First-principles data

Crystal & Symmetry & System & Functional & Remark & Result \\
\hline
Fr2Mn2BrCl5 & Amm2 & - & LDA+U & not the ground state & net magnetization 1.00 μB/atom \\
orthorhombic Al2In2N2PAs & Pmm2 & +2% biaxial strain parallel to (100) & r2SCAN & - & largest Al–ligand distance in the first coordination shell 2.018 Å; εzz (z normal to the (100) plane) -1.517 % \\